crystal & system & functional & remark & result \\
\hline
clean (0001) facet of Ru & reaction HfCp2Me2 → C12H15Hf* + H* (by C-H scission; HfCp2Me2 = bis(cyclopentadienyl)dimethylhafnium) at a full inhibitor layer of butanal (bound by butanal → C4H7O* + ½ H2; 3.8 per nm²), less one molecule per cell,, 1.57 nm² cell & r2SCAN+rVV10 & an unconfirmed saddle & r‡(C–H) for the reacting atoms 1.58 Å; r‡(H–Ru) for the reacting atoms 1.65 Å; r‡(C–Ru) for the reacting atoms 2.07 Å \\
hydroxylated wurtzite ZnO(0001), with 5.6 bridging OH per nm² & reaction HfCl4 → HfCl3* + Cl* at a full inhibitor layer of (dimethylamino)trimethylsilane (bound by SiMe3(NMe2) + H* → SiC3H9* + C2H7N; 2.8 per nm²), 1.44 nm² cell & optB88-vdW//r2SCAN+rVV10 & not checked against measurements; a product has no bond to the surface, and might desorb; a surface atom is drawn up, over an unknown barrier; the polar slab has an unscreened field & adsorbed-product state energy with respect to the isolated reactants -0.68 eV \\
amorphous HfO2 with 6.7 OH per nm² & reaction [C8H17S]* + Hf(NMe2)4 → NMe2* + [C8H17S]Hf(NMe2)3 (Hf(NMe2)4 = tetrakis(dimethylamido)hafnium) at a full inhibitor layer of 1-octanethiol (bound by OctSH + OH* → C8H17S* + H2O; 4.2 per nm²), 1.19 nm² cell & HSE06-D3(BJ)//r2SCAN+rVV10 & not checked against measurements; a higher saddle may lie on the way; from a constrained structure, not a true saddle; one patch of a glass that a learned potential made & transition-state energy relative to the separated reactants 2.04 eV; ETS − EIS, with the adsorbed state as initial state (IS) 2.68 eV \\
a-MoO3 with 4.1 OH/nm² (Mo native oxide model) & reaction MoCl5 → MoCl4* + Cl* at a full inhibitor layer of acetic acid (bound by AcOH + OH* → C2H3O2* + H2O; 4.1 per nm²), 1.46 nm² cell & r2SCAN+rVV10 & not checked against measurements; a product has no bond to the surface, and might desorb; a structure isn't fully relaxed; may be too low, as electrons probably enter the slab's coarsely sampled conduction band; one patch of a glass that a learned potential made; the reference layer relaxed to a lower form & adsorbed-product state energy with respect to the isolated reactants -1.50 eV \\
bare Ir(111) & reaction RuCp2 → Ru(C5H5)* + C5H5* (RuCp2 = bis(cyclopentadienyl)ruthenium), 1.02 nm² cell & optB88-vdW//r2SCAN+rVV10 & not checked against measurements & adsorbed-product state energy with respect to the isolated reactants -2.58 eV \\
Mo(110), with half a layer of O in threefold hollows (2×1) & reaction MoCl5 → MoCl4* + Cl* at a full inhibitor layer of (dimethylamino)trimethylsilane (bound by SiMe3(NMe2) → SiC3H9* + C2H6N*; 1.1 per nm²), less one molecule per cell,, 1.82 nm² cell, gas at 10 Pa & transition-state theory on rev-vdW-DF2//r2SCAN+rVV10 & not checked against measurements; an upper limit; with estimated vibrations & log10 of the fraction of impinging molecules that react at 400 °C 0.0 \\
TiN (100), bare & reaction RuCpEt(CO)2 → Ru(C5H5)(CO)2* + Et* (RuCpEt(CO)2 = dicarbonyl(cyclopentadienyl)(ethyl)ruthenium) at a full inhibitor layer of bis(dimethylamino)dimethylsilane (bound by SiMe2(NMe2)2 → SiC4H12N* + C2H6N*; 1.1 per nm²), less one molecule per cell,, 1.78 nm² cell & rev-vdW-DF2//r2SCAN+rVV10 & not checked against measurements; its electronic state is in doubt & transition-state energy relative to the separated reactants -0.06 eV; ETS − EIS, with the adsorbed state as initial state (IS) 0.75 eV; ΔE‡ shift of the TS level by the inhibitor (inhibited − uninhibited, best site on each) 0.00 eV \\
a-Si2N2O (NH2: 1.7 nm⁻², OH: 3.4 nm⁻², NH: 3.4 nm⁻²) & reaction O-H* + Hf(OtBu)4 → O-Hf(OtBu)3* + tBuOH (Hf(OtBu)4 = tetrakis(tert-butoxo)hafnium), 1.18 nm² cell & optB88-vdW//r2SCAN+rVV10 & not checked against measurements; its edge-sharing tetrahedra may be unusually reactive; one patch of a glass that a learned potential made; the slab has a lower form & adsorbed-product state energy with respect to the isolated reactants -1.54 eV; overall energy change of reaction from isolated reactants to isolated products -1.19 eV; ΔE_rxn (separated reactants → separated products, surface annealed) -1.27 eV; byproduct desorption energy, E_des 0.35 eV \\
bare Cu(111) & reaction C2H2N3* + H2O → triazole + OH* at a full inhibitor layer of 1,2,4-triazole (bound by triazole → C2H2N3* + ½ H2; 5.4 per nm²), 1.48 nm² cell, gas at 10 Pa & transition-state theory on rev-vdW-DF2//r2SCAN+rVV10 & r2SCAN+rVV10 missed its lab check on layers' densities and losses; an upper limit; from a constrained structure, not a true saddle; includes a rearrangement of the surface; other bonds change too; with estimated vibrations & Arrhenius activation energy at 250 °C, relative to the adsorbed state 0.26 eV; log10 of the rate constant from the adsorbed state in s⁻¹ at 250 °C 12.9 \\
clean (110) facet of W & reaction [C4H9S]* + SiH2I2 → I* + [C4H9S]SiH2I* at a full inhibitor layer of butanethiol (bound by BuSH → C4H9S* + ½ H2; 6.1 per nm²), less one molecule per cell,, 1.48 nm² cell, gas at 10 Pa & transition-state theory on rev-vdW-DF2//r2SCAN+rVV10 & not checked against measurements; a product has no bond to the surface, and might desorb; from a constrained structure, not a true saddle; other bonds change too; the reference layer relaxed to a lower form; the top may be a constrained point on the way into the layer; with estimated vibrations & log10 of the back-reaction rate constant in s⁻¹ at 400 °C -3.6 \\
Cu2O(100) with 5.6 bridging OH per nm² (a model of copper's native oxide), carrying the product of Mo(cht)(CO)3 → Mo(cht)(CO)2* + CO & reaction Mo(cht)(CO)2* + H2 → MoH(CO)2(cht·H)*, 1.43 nm² cell & HSE06-D3(BJ)//r2SCAN+rVV10 & not checked against measurements; the reference surface relaxed to a lower form & ETS − EIS, with the adsorbed state as initial state (IS) 1.13 eV; transition-state energy relative to the separated reactants 1.00 eV; adsorbed-product state energy with respect to the isolated reactants 0.42 eV \\
amorphous Al2O3 with 7.2 OH per nm² & WCl5 adsorbed on a full inhibitor layer of acetylacetone (enol) (bound by Hacac + OH* → C5H7O2* + H2O; 3.6 per nm²), less one molecule per cell,, 1.11 nm² cell & transition-state theory on r2SCAN+rVV10 & not checked against measurements; one patch of a glass that a learned potential made; the slab has a lower form; with estimated vibrations & Arrhenius E_des for intact molecular desorption at 400 °C 1.30 eV; log10 of the molecular desorption rate constant in s⁻¹ at 250 °C 5.3; log10 of the molecular desorption rate constant in s⁻¹ at 400 °C 8.1; log10 of the molecular desorption rate constant in s⁻¹ at 550 °C 9.9 \\
wurtzite CoO(0001) with 5.7 bridging OH per nm² (a model of cobalt's native oxide) & reaction O-[C6H11]* + HfCl4 → O-HfCl3* + [C6H11]Cl at a full inhibitor layer of 3-hexyne (bound by hexyne + H* → C6H11*; 2.8 per nm²), 1.40 nm² cell, gas at 10 Pa & transition-state theory on optB88-vdW//r2SCAN+rVV10 & not checked against measurements; from a constrained structure, not a true saddle; the final products' energy is unknown; this method nearly closes the oxide's gap; with estimated vibrations & log10 of the site-normalized net reaction rate in s⁻¹ at 150 °C, with competing channels neglected -30.8; log10 of the site-normalized net reaction rate in s⁻¹ at 250 °C, with competing channels neglected -25.1; log10 of the site-normalized net reaction rate in s⁻¹ at 350 °C, with competing channels neglected -21.2 \\
hydroxylated monoclinic ZrO2(-111) facet bearing 4.5 bridging OH groups per square nanometer & tetrakis(dimethylamido)zirconium adsorbed on a full inhibitor layer of aniline (bound by aniline + OH* → C6H6N* + H2O; 2.3 per nm²), less one molecule per cell,, 1.33 nm² cell & r2SCAN+rVV10 & - & minimum interatomic distance between Zr of the adsorbed molecule and O of the substrate surface 2.41 Å; minimum interatomic distance between N of the adsorbed molecule and Zr of the substrate surface 2.36 Å; z-position of the precursor Zr relative to the top heavy atom of the undisturbed layer -1.1 Å; Q_Bader(adsorbate) 0.10 e \\
amorphous Si3N4 with surface densities of 4.3 NH2 and 4.3 NH per nm² & reaction N-H* + Ru(tmm)(CO)3 → N-Ru(CO)3(tmm·H)* (Ru(tmm)(CO)3 = tricarbonyl(trimethylenemethane)ruthenium) at a full inhibitor layer of octylphosphonic acid (bound by OctPO3H2 + NH2* → PC8H18O3* + NH3; 4.3 per nm²), less one molecule per cell,, 1.16 nm² cell & r2SCAN+rVV10 & not checked against measurements; a lower path may exist; energies may be too low, as the slab itself rearranged; from a constrained structure, not a true saddle; its edge-sharing tetrahedra may be unusually reactive; one patch of a glass that a learned potential made; the reference layer relaxed to a lower form; the slab has a lower form & transition-state energy relative to the separated reactants 5.08 eV; ETS − EIS, with the adsorbed state as initial state (IS) 5.78 eV; ΔE‡ shift of the TS level by the inhibitor (inhibited − uninhibited, best site on each) 4.71 eV \\
α-cristobalite SiO2(101) surface with 4.9 OCH3 groups per nm² & MoOCl4 adsorbed, 1.63 nm² cell & transition-state theory on r2SCAN+rVV10 & not checked against measurements & Arrhenius E_des for intact molecular desorption at 250 °C 0.62 eV; log10 of the pre-exponential for desorption of the adsorbed molecule without reaction, in s⁻¹, at 250 °C 17.3; log10 of the molecular desorption rate constant in s⁻¹ at 150 °C 10.0; log10 of the molecular desorption rate constant in s⁻¹ at 250 °C 11.4; log10 of the molecular desorption rate constant in s⁻¹ at 350 °C 12.3; log10 of the molecular desorption rate constant in s⁻¹ at 450 °C 13.0 \\
Si(100)-(2×1), with one H on each dimer atom & reaction Si-H* + Ru(dmpd)2 → Si-Ru(dmpd)* + Hdmpd (with further changes of bonds; Ru(dmpd)2 = bis(2,4-dimethylpentadienyl)ruthenium), 1.18 nm² cell, gas at 10 Pa & transition-state theory on rev-vdW-DF2//r2SCAN+rVV10 & this method missed its lab check on sticking probabilities; a lower path may exist; crowded by its periodic images; the saddle may be that of another motion & log10 of the rate constant from the adsorbed state in s⁻¹ at 250 °C 1.7; log10 of the back-reaction rate constant in s⁻¹ at 250 °C 3.4; log10 of the fraction of impinging molecules that react at 250 °C -11.2 \\
bare CoSi2(111), ending in a Si-Co-Si trilayer & reaction MoO2Cl2 → MoO2Cl* + Cl* at a full inhibitor layer of aniline (bound by aniline → C6H6N* + H*; 3.6 per nm²), 1.10 nm² cell & r2SCAN+rVV10 & not checked against measurements; the inhibitors move aside, over an unknown barrier & adsorbed-product state energy with respect to the isolated reactants -2.16 eV \\
AlN(0001), with NH2 on three in four of the top Al atoms and NH3 on the rest, carrying the product of Ru(PhEt)(Et-chd) → Ru(PhEt)* + Et-chd & H2 adsorbed, 1.00 nm² cell, gas at 10 Pa & transition-state theory on r2SCAN+rVV10 & not checked against measurements; includes a rearrangement of the surface; the polar slab has an unscreened field; the precursor's own reaction is doubtful & log10(θ) at adsorption-desorption equilibrium for the intact molecule, 250 °C, reactions ignored -7.3 \\